Simulation summary

compound	space group	method	net magnetic moment [μB per atom]
tetragonal KAu2Sn2	I4/mmm	r2SCAN+rVV10	0.0
tetragonal Ba2Sr4AlSiO9F	I-4	r2SCAN	0.0
trigonal MgSn5Si4Se12	P312	r2SCAN+rVV10	0.0
w-boron nitride	P63mc	HSEsol	0.0